r²SCANh gives Sr4Sb2O (I4mm) a magnetic moment per atom of 0.00 μB/atom.